Calculated properties

Formula, Case, Method, Remark, Principal ¹¹⁵In hyperfine coupling constant of smallest magnitude [MHz], Indium-115 hyperfine tensor eigenvalue with the second-largest absolute value [MHz], A(¹¹⁵In) principal value (largest in magnitude) [MHz]
cubic In2O3, "beryllium substituting for indium, charge +1, spin 1, on the In site with 6 O at a mean 2.19 Å, about C1 symmetry, nucleus: In with 6 O at 2.11 to 2.20 Å, 2.17 Å from the atom with the most spin", DFT-HSE06, "a lower, rearranged state exists; the isotropic part lacks core polarization", -57.7, -58.8, -63.6